Formula & Symmetry & Case & Functional & Remark & Result \\
\hline
NbN & P-6m2 & F migration by the interstitial mechanism, in the fastest direction, along [001], under 1 bar of F2, as if the solution stayed dilute and no compound formed & RPBE + harmonic transition-state theory on rescaled r2SCAN geometries and vibrations & not checked against measurements & log10 of the permeability in atoms/(m s) (100 °C) -35.2; log10 of the permeability in atoms/(m s) (400 °C) -11.6; log10 of the permeability in atoms/(m s) (800 °C) -0.6 \\
Al(CH$_{3}$)$_{3}$(ads) → Al(CH$_{3}$)$_{2}$(ads) + CH$_{3}$(ads) on the Al-terminated (100) surface of RuAl at a CH$_{3}$ precoverage of 6.5 nm⁻² & - & simulation cell of 1.07 nm² in the surface plane & RPBE//rev-vdW-DF2 & the layer rearranges into a higher form than its reference, and a lower one may exist; an adsorbed state may be short-lived; only an estimate, as no saddle converged & reverse activation barrier from the separately adsorbed products 0.66 eV \\
LiNbO3 & R3c & LiNbO3-type structure, in biaxial tension in (11-20), equal strains in the plane, free along its normal & r2SCAN & past the first instability in r2SCAN & strain energy (at 16% biaxial strain) 226.0 meV/atom \\
Mo(OH)$_{2}$Cl$_{3}$ + H$_{2}$O → Mo(OH)$_{3}$Cl$_{2}$ + HCl (gas-phase protonolysis) & - & - & ωB97X-D3(BJ) & - & Mo-O distance (new bond in the first product) 1.85 Å; Mo-O Mayer bond order (new bond in the first product) 1.11; Hirshfeld charge on the Mo in the first product 0.87 e; H-Cl distance (new bond in the second product) 1.28 Å; H-Cl Mayer bond order (new bond in the second product) 0.99 \\
Ti5Si3 & P63/mcm & Mn5Si3-type structure, in tension along [2-1-10], other stresses relaxed & r2SCAN & run without spin, though a magnetic state lies lower at the highest stress & volume change (at 15% tensile strain) 8.9 %; volume change (at 17.5% tensile strain) 10.4 %; volume change (at 20% tensile strain) 12.2 %; volume change (at 22.5% tensile strain) 14.0 % \\
α-quartz SiO2(10-10) with 7.6 vicinal silanols per nm², after replacing 0.8 OH per nm² by F & - & lateral cell area of 1.31 nm² & r2SCAN+rVV10 & - & mean Bader charge before the modification (surface Si bonded to 1 F of the added atoms) 3.36 e; mean Bader charge after the modification (surface Si bonded to 1 F of the added atoms) 3.37 e; mean length of the intact back bonds to O before the modification (surface Si bonded to 1 F of the added atoms) 1.612 Å; mean length of the intact back bonds to O after the modification (surface Si bonded to 1 F of the added atoms) 1.602 Å \\
the hcp Ru(0001) / AlNi-terminated Cmmm Ni5Al3(001) junction & - & listed from the bottom up, matched at 15:4 surface cells, strained by up to 2.7%, each crystal's close-packed rows turned from the last one's by 14° & r2SCAN & an idealized interface & net Bader charge per area of the lower Ru -4.8 e/nm²; net Bader charge per area of the upper Ni5Al3 4.8 e/nm² \\
m-ZrO$_{2}$ & - & complex of a C-on-O substitution and a Ge-on-Zr substitution, ground-state configuration in each charge state & HSE06 & not checked against measurements & lowest principal value of the elastic dipole (positive if it expands the crystal) (charge +4, Fermi level at the valence band top) 0.3 eV; middle principal value of the elastic dipole (positive if it expands the crystal) (charge +4, Fermi level at the valence band top) 11.0 eV; highest principal value of the elastic dipole (positive if it expands the crystal) (charge +4, Fermi level at the valence band top) 24.5 eV \\
amorphous Ga-Zn-O with Ga:Zn = 2:1 & - & O atom (bonded to 2 Ga and 2 Zn; 2.80 Å from the defect) at an O vacancy (charge 0; the missing O was bonded to 2 Ga and 1 Zn; nearest metals Ga at 1.4 Å, Ga at 1.5 Å, Zn at 2.1 Å, Zn at 3.1 Å and Ga at 3.1 Å) & LAK on r2SCAN geometries & such values missed their lab check; a learned potential made the glass; the sign means little, as η is near 1 & quadrupole coupling C_Q of ¹⁷O 3.46 MHz \\
Pca21 Hf$_{0.5}$Zr$_{0.5}$O$_{2}$ with Se replacing 3.12% of the anions & - & 0 GPa, one Hf$_{16}$Zr$_{16}$O$_{62}$Se$_{2}$ quasirandom supercell, spatially uniform +P to −P switching, tetragonal pathway & r2SCAN+rVV10 & the tetragonal structure is distorted & mean travel of the anions relative to the cations 0.679 Å; effective charge of an anion over its travel -1.95 e \\
Cl/Au(100) with 11.9 Cl atoms nm⁻² adsorbed on the originally clean surface & - & reaction HCl(g) → Cl(surface) + 1/2 H2(g), lateral cell area of 1.34 nm² & r2SCAN+rVV10 & this method missed its lab check; a rebuilt layer, which a real surface needn't reach & mean reaction energy (from zero up to this coverage) -0.06 eV \\
TiAl3 & I4/mmm & S migration by the interstitial mechanism & r2SCAN & not checked against measurements & migration barrier for diffusion in three dimensions (without zero-point energy) 1.05 eV; migration barrier for diffusion in three dimensions (with zero-point energy) 1.02 eV \\
SiHCl3 adsorbed on Ru/Si-terminated CsCl-type RuSi(110) precovered with 6.2 CO per nm² & - & simulation cell of 0.97 nm² in the surface plane & rev-vdW-DF2 & this method missed its lab check on clean surfaces & adsorption energy (negative if bound) -0.48 eV \\
near-interface Ge vacancy, HfO$_{2}$/SiO$_{2}$ on (001) Si$_{0.75}$Ge$_{0.25}$ strained to the Si lattice & - & 3.1 Å deep in Si$_{0.75}$Ge$_{0.25}$, measured from interface 4 (lower (001) face of Si$_{0.75}$Ge$_{0.25}$ against SiO$_{2}$), 2 Ge + 2 Si neighbours & r2SCAN & one site in one model; shallow levels aren't counted & stable charge with the Fermi level at the VBM of Si0.75Ge0.25 0.00 e; stable charge with the Fermi level at the CBM of Si0.75Ge0.25 -2 e \\
Ga$_{2}$O$_{3}$ (amorphous) & - & Ga atom (with a share of the trapped electrons; neighbours O at 1.90, 1.91, 1.93 and 2.21 Å; nearest metal Ga at 2.48 Å; 1.76 Å from the defect) at an O vacancy with one H 2.6 Å away (charge -1; as H on metal; the missing O was bonded to 4 Ga; the metals nearest to the vacant site are Ga at 1.5 Å, Ga at 1.8 Å, Ga at 2.3 Å, Ga at 2.3 Å and Ga at 3.3 Å) & r2SCAN & a learned potential made the glass; metals trap two of the electrons & gain of s electrons in the atom's sphere (relative to the same atom without the defect) 0.09 \\
Bi$_{2}$Se$_{3}$ & R-3m, rhombohedral & cleavage fracture on (0001) planes, tetradymite structure, both surfaces Se-terminated, split across an interplanar spacing of 2.80 Å & r2SCAN+rVV10 & on a k-mesh that may miss the band edges & computed band gap (at a rigid opening of 1.4 Å) 0.78 eV; computed band gap (at a rigid opening of 1.9 Å) 0.79 eV; computed band gap (at a rigid opening of 2.6 Å) 0.80 eV; computed band gap (at a rigid opening of 3.6 Å) 0.80 eV \\
aqueous cleavage of the Ge-O bond of Ge(GeH3)3-OH (a cluster model of germanium) by water & - & extra explicit H2O: 3, medium: pure water, mechanism: associative & LC-ωPBE-D3(BJ)/SMD//B3LYP-D4 & this method missed its lab check; in ωB97M-V/SMD it lies below a neighboring minimum, so is no barrier from that side & Gibbs energy of the first transition state relative to the separated reactants (Ge-O forms and 2 H transfers, 25 °C) 105.4 kJ/mol; Gibbs energy of the second transition state relative to the separated reactants (Ge-O breaks and 2 H transfers, 25 °C) 104.1 kJ/mol \\
reaction MoO2(acac)2* → MoO2(acac)* + acac* on Mo(110) precovered with 11.4 Si per nm² & - & 1.75 nm² cell, acac: acetylacetonate & harmonic transition-state theory on RPBE//rev-vdW-DF2 & the barrier may be too high, as the path starts above the reactants' lowest state; DFT didn't follow the whole path; may be too fast, as any rise to the separated fragments isn't counted & log10 of the forward rate constant in s⁻¹ (200 °C) -6.7; log10 of the forward rate constant in s⁻¹ (300 °C) -3.4; log10 of the forward rate constant in s⁻¹ (400 °C) -1.1; log10 of the reaction probability per collision from the gas (300 °C) -9.4 \\
w-AlN & - & complex of a Ca-on-Al substitution and a S-on-N substitution, charge +1, spin 1/2, about Cs symmetry, nucleus: N with 4 Al at 1.86 to 1.91 Å, 2.78 Å from the atom with the most spin, mean of 2 alike & r2SCAN on HSE06 geometries & in a test radical the isotropic part was over 25% off the all-electron value & isotropic ¹⁴N hyperfine coupling a 4.95 MHz; axial ¹⁴N hyperfine coupling b (A∥ = a + 2b) 3.68 MHz \\
tetragonal GeO$_{2}$ & - & complex of a F-on-O substitution and a vacant O site, charge 0, spin 1/2, about C2v symmetry, nucleus: Ge with 4 O at 1.87 to 1.99 Å, with the most spin, mean of 2 alike & DD-PBE0 on HSE06 geometries & - & quadrupole coupling eQVzz/h of ⁷³Ge 54.9 MHz; net spin on the atom (in its Voronoi cell) 0.271 electrons \\
amorphous phase of In-Ga-Zn-O with 3:2:1 cation stoichiometry & - & Ga atom (bonded to 4 O; 3.22 Å from the defect) at an O vacancy (charge 0; the missing O was bonded to 1 In, 2 Ga and 1 Zn; nearest metals In at 1.6 Å, Ga at 1.6 Å, Ga at 2.7 Å, Zn at 3.1 Å and Ga at 3.2 Å) & LAK on r2SCAN geometries & such values missed their lab check; a learned potential made the glass; the structure isn't a minimum in HSE06 & quadrupole coupling C_Q of ⁷¹Ga 8.0 MHz \\
amorphous InGaZnO$_{4}$ quenched at 3 K/ps & - & O atom (neighbours Ga at 1.83 Å (which has 4 O), In at 2.05 Å (5 O), In at 2.23 Å (6 O)), quenched structure 5, no defects, broadening of 1 eV, energy axis shifted so the ZnO peak matches experiment & r2SCAN with a full core hole & such values missed their lab check; a learned potential made the glass & onset of the O K-edge absorption (where the cross-section reaches 0.25 Mb) 531.63 eV; centroid of the O K-edge absorption (over 528 to 548 eV) 538.46 eV; peak energy of the O K-edge absorption (1st of 3 peaks) 533.8 eV; peak energy of the O K-edge absorption (2nd of 3 peaks) 536.4 eV; peak energy of the O K-edge absorption (3rd of 3 peaks) 540.9 eV \\
hydroxylated α-Al$_{2}$O$_{3}$(0001) surface with 15.3 bridging OH groups per nm² & - & band of the antisymmetric Si-C stretch of CH3 bonded to Si (mixed with the Al-O stretch of OH bonded to two Al; rock of CH3 bonded to Si; 2 modes per cell) at the reacting site before the step O-SiMe3* + ZnEt2 → O-ZnEt* + SiMe3Et (earlier: SiMe3(NMe2) binds at O-H and loses NMe2 as HNMe2), lateral cell size 1.4 nm² & rev-vdW-DF2 & - & mean length of the stretching bonds 1.893 Å \\
amorphous In-Zn oxide (In:Zn = 2:1) & - & O atom (bonded to 2 In and 2 Zn; 3.15 Å from the defect) at an O vacancy holding one H (charge -1; as H on metal; the missing O was bonded to 4 In; nearest metals In at 1.7 Å, In at 2.4 Å, In at 2.5 Å, In at 2.5 Å and Zn at 2.8 Å) & r2SCAN & such values missed their lab check; a learned potential made the glass; it may ionize in a larger cell; metals trap two of the electrons, and in HSE06 such forms are almost never as stable as charge +1; includes a lasting rearrangement of the glass & quadrupole coupling C_Q of ¹⁷O 1.19 MHz; field-gradient asymmetry η 0.76 \\
oxygen-vacancy–fluorine complex near the interface of Al$_{2}$O$_{3}$-capped In$_{0.5}$Ga$_{0.5}$As(110) & - & distance to interface 1: 0.3 Å, in the a-Al$_{2}$O$_{3}$ that adjoins the (110)-oriented top surface of In$_{0.5}$Ga$_{0.5}$As there & r2SCAN & one site in one model; includes a wider rearrangement of the stack; not checked against measurements & passivation reaction energy (negative if exothermic) exchanging atoms with F2 molecules (Fermi level at mid-gap of In0.5Ga0.5As) -3.62 eV; passivation reaction energy (negative if exothermic) from HF, releasing 1/2 H2 (Fermi level at mid-gap of In0.5Ga0.5As) -0.80 eV \\
amorphous In-Ga-O with In:Ga = 3:1 & - & O atom (of a hydroxyl; neighbours In at 2.18 Å (which has 6 O), In at 2.20 Å (6 O), In at 2.24 Å (6 O); H at 1.022 Å; 1.02 Å from the defect) at interstitial H (charge +1; as a hydroxyl; nearest metals In at 2.4 Å, In at 2.4 Å, In at 2.8 Å, In at 2.9 Å and In at 2.9 Å) & r2SCAN & not checked against measurements; a learned potential made the glass; without the cell's charged background, about 0.2 eV higher per unit of positive charge; with the core hole its sign may differ & initial-state O 1s binding-energy shift (relative to its element's mean in the defect-free film) 0.68 eV; initial-state O 1s binding-energy shift (relative to the same atom without the defect) 0.79 eV \\
hydrogen-passivated Si(110) surface with one H per outermost Si atom & - & Ru atom (bonded to 4 O) of intact adsorbed RuO4, surface concentration Γ = 0.80 nm⁻² & r2SCAN ΔSCF on r2SCAN+rVV10 geometries & not checked against measurements; at best metastable, as a reacted form is lower; a bond of the surface opens; less sure, as electrons probably drifted into a level that the hole pulls down; less sure for a transition metal in a compound & core-level Ru 3d5/2 binding-energy shift (relative to Ru bonded to 4 O in gaseous RuO4) -6.88 eV; final-state (screening) part of the Ru 3d5/2 shift (relative to Ru bonded to 4 O in gaseous RuO4) -3.77 eV \\
reaction Rh(C2H4)2(acac)* → Rh(C2H4)(acac)* + C2H4* on Rh(111) precovered with 1.3 acac per nm² & - & 1.57 nm² cell, acac: acetylacetonate & harmonic transition-state theory on r2SCAN+rVV10//rev-vdW-DF2 & the same calculation in rev-vdW-DF2 missed its lab check on clean surfaces' barriers; DFT didn't follow the whole path; the slab's lower magnetic state isn't used; may be too fast, as any rise to the separated fragments isn't counted & log10 of the forward rate constant in s⁻¹ (200 °C) 6.5; log10 of the forward rate constant in s⁻¹ (300 °C) 7.7; log10 of the forward rate constant in s⁻¹ (400 °C) 8.5; log10 of the reaction probability per collision from the gas (300 °C, if the layer doesn't block it) 0.0 \\
clean Ir(111) single-crystal surface & - & ordered monolayer of the thiol C11H24OS (R-SH → RS* + ½ H2, R = 11-hydroxyundecyl), surface density 4.49 molecules per nm², 2 in each cell & rev-vdW-DF2 & not checked against measurements & work function of the uncoated surface 5.78 eV \\
amorphous phase of In-Ga-Zn-O with 2:3:1 cation stoichiometry & - & In atom (bonded to 5 O; 3.73 Å from the defect) at an O vacancy holding one H (charge +1; as H on metal; the missing O was bonded to 2 In, 1 Ga and 1 Zn; nearest metals Ga at 2.1 Å, In at 2.2 Å, Zn at 2.3 Å, In at 2.9 Å and Ga at 3.5 Å) & r2SCAN & such values missed their lab check, which had only other elements; a learned potential made the glass & quadrupole coupling C_Q of ¹¹⁵In -229 MHz; field-gradient asymmetry η 0.37 \\
amorphous phase of In-Ga-Zn-O with 1:2:1 cation stoichiometry & - & O atom (bonded to 2 Ga and 2 Zn; 2.80 Å from the defect) at interstitial H (charge -1; as H on metal; nearest metals Ga at 1.6 Å, Ga at 2.7 Å, Ga at 2.9 Å, Zn at 3.2 Å and Zn at 3.4 Å) & HSE06 on r2SCAN geometries & such values missed their lab check; a learned potential made the glass; usually not the lowest form at this charge & quadrupole coupling C_Q of ¹⁷O 1.80 MHz \\
amorphous Ga-Zn oxide (Ga:Zn = 5:1) & - & O atom (bonded to 2 Ga and 1 Zn; 2.84 Å from the defect) at interstitial H (charge -1; as H on metal; nearest metals Zn at 1.7 Å, Ga at 1.7 Å, Zn at 2.8 Å, Ga at 3.1 Å and Ga at 3.1 Å) & LAK on r2SCAN geometries & such values missed their lab check; a learned potential made the glass; usually not the lowest form at this charge & quadrupole coupling C_Q of ¹⁷O 5.71 MHz \\